{"formula": "ThFe₂Ge₂ (101)", "sg": "I4/mmm", "case": "11.3 Å thick film", "xc": "MACE-MPA-0 (machine-learned potential)", "surface formation energy [J m⁻²]": 1.40}
{"formula": "Ni₅Ga₂Sb (100)", "sg": "I4/mmm", "case": "3.7 Å thick film", "xc": "SevenNet-0 (machine-learned potential)", "surface formation energy [J m⁻²]": 1.29}
{"formula": "ZrRh₃Ge₂ (101̄0)", "sg": "P6₃/mmc", "case": "3.7 Å thick film", "xc": "r²SCAN", "surface formation energy [J m⁻²]": 1.87}
{"formula": "CaMgP (100)", "sg": "I4/mmm", "case": "4.1 Å thick film", "xc": "HSE06", "remark": "doubtful: it includes the strain energy of another functional's geometry", "surface formation energy [J m⁻²]": 0.79}
{"formula": "CaAg2Se2", "sg": "P-3m1", "case": "(11-20) surface, 4.3 Å film", "xc": "LDA", "remark": "doubtful: it includes the strain energy of another functional's geometry", "surface formation energy [J m⁻²]": 0.56}
{"formula": "Ta₂Ni₂GeSi (010)", "sg": "Pmc2₁", "case": "21.2 Å thick film", "xc": "MS-B86bl", "remark": "doubtful: it includes the strain energy of another functional's geometry", "surface formation energy [J m⁻²]": 2.55}
{"formula": "Ti₄C₂AsP (112̄0)", "sg": "P6̄m2", "case": "6.3 Å thick film", "xc": "PET-OMat-S (machine-learned potential)", "surface formation energy [J m⁻²]": 2.15}
{"formula": "IrZn₂Ge (0001)", "sg": "P6₃/mmc", "case": "4.1 Å thick film", "xc": "PBEsol", "surface formation energy [J m⁻²]": 1.37}
{"formula": "L21 HfNi₂Al (110)", "case": "4.3 Å thick film", "xc": "TM", "remark": "doubtful: it includes the strain energy of another functional's geometry", "surface formation energy [J m⁻²]": 2.19}
{"formula": "Sr₂Ni₃ (101̄0)", "sg": "P3̄m1", "case": "7.0 Å thick film", "xc": "r²SCAN", "surface formation energy [J m⁻²]": 1.11}
{"formula": "CaScCu₂Ge₂ (112̄0)", "sg": "P3̄m1", "case": "8.4 Å thick film", "xc": "PBEsol", "surface formation energy [J m⁻²]": 1.40}
{"formula": "Pb2SnSeTe2", "sg": "P3m1", "case": "(11-20) surface, 6.7 Å film", "xc": "SCAN", "remark": "doubtful: it includes the strain energy of another functional's geometry", "surface formation energy [J m⁻²]": 0.39}
{"formula": "Ti3W4", "sg": "Fmm2", "case": "(100) surface, 7.9 Å film", "xc": "PBEsol", "surface formation energy [J m⁻²]": 3.09}
{"formula": "Ag₂GeSSe₂ (100)", "sg": "Cmc2₁", "case": "18.2 Å thick film", "xc": "r2SCAN+D3(BJ)-ATM", "surface formation energy [J m⁻²]": 0.23}
{"formula": "YZn₂Ga₂ (100)", "sg": "I4/mmm", "case": "8.1 Å thick film", "xc": "HSE06", "remark": "doubtful: it includes the strain energy of another functional's geometry", "surface formation energy [J m⁻²]": 1.01}
{"formula": "Sc₅Ru₄Rh (101)", "sg": "P4/mmm", "case": "9.3 Å thick film", "xc": "PET-OMat-S (machine-learned potential)", "surface formation energy [J m⁻²]": 2.04}
{"formula": "BaBiS2F", "sg": "P4/nmm", "case": "(100) surface, 10.5 Å film", "xc": "LDA", "remark": "doubtful: it includes the strain energy of another functional's geometry", "surface formation energy [J m⁻²]": 0.65}
{"formula": "MnP-type IrSi", "sg": "Pnma", "case": "(110) surface, 9.8 Å film", "xc": "vdW-DF-cx", "remark": "doubtful: it includes the strain energy of another functional's geometry", "surface formation energy [J m⁻²]": 2.52}
{"formula": "Ta₃Mo₅ (100)", "sg": "I4/mmm", "case": "6.7 Å thick film", "xc": "PBEsol", "surface formation energy [J m⁻²]": 3.18}
{"formula": "In₈Sn₃ (110)", "sg": "C2/m", "case": "13.0 Å thick film", "xc": "HSE06", "remark": "doubtful: it includes the strain energy of another functional's geometry", "surface formation energy [J m⁻²]": 0.41}
{"formula": "Ga₄AlN₃P₂ (100)", "sg": "C2", "case": "15.4 Å thick film", "xc": "HISS", "remark": "doubtful: it includes the strain energy of another functional's geometry", "surface formation energy [J m⁻²]": 2.31}
{"formula": "HfZrCN (100)", "sg": "I4̄m2", "case": "6.9 Å thick film", "xc": "r²SCAN", "surface formation energy [J m⁻²]": 1.69}
{"formula": "PdIn (001)", "sg": "P2₁3", "case": "5.2 Å thick film", "xc": "CHGNet 0.3.0 (machine-learned potential)", "surface formation energy [J m⁻²]": 0.31}
{"formula": "Ba₂In (100)", "sg": "Pnma", "case": "11.7 Å thick film", "xc": "vdW-DF-cx", "remark": "doubtful: it includes the strain energy of another functional's geometry", "surface formation energy [J m⁻²]": 0.71}